CoGe(100) surface (space group Pnma, No. 62), 13.4 Å film by BEEF-vdW => net moment 0.4 μB per atom
VPbAsO6(11-20) surface (space group P312, No. 149), 10.0 Å film by HISS+SOC => ionization potential 8.2 eV
CuPt4Fe3 (space group P4/mmm, No. 123), Mn at the Fe position (site 2 of 2), 8.33% Mn by rMS-RPBEl => density of states within about 0.4 eV of the Fermi level 0.685 states/eV per atom, spin polarisation near the Fermi level -30.70 %, net spin moment of the cell 42.74 μB, largest spin moment on one atom 3.652 μB
Zr2ZnAl (space group I4/mmm) by DFT-PBEsol (remark: without LO-TO splitting) => top optical phonon 313 cm⁻¹
D019 InNi3, Ag at the Ni position, 16.7% Ag by WC (remark: doubtful) => density of states within about 0.4 eV of the Fermi level 1.032 states/eV per atom, net spin moment of the cell 0.000 μB
CoCrV4 (space group P4/mmm, No. 123), neutral antisite Co on the Cr sublattice, 24-atom cell by DFT-PBEsol => density of states within about 0.4 eV of the Fermi level 1.096 states/eV per atom
6H-Ta2Ba4O9 (space group P6_3/m, No. 176), Br at the O position (4-fold site), 1 in 18 by DFT (LDA) (remark: doubtful: differences from other cells or methods may come from unequal k-meshes, smearings or other settings) => largest spin moment on one atom 0.432 μB
GaVHf (space group Imma, No. 74), Ti at the vanadium position, 1 in 12 by r2SCAN-L => density of states within about 0.4 eV of the Fermi level 0.937 states/eV per atom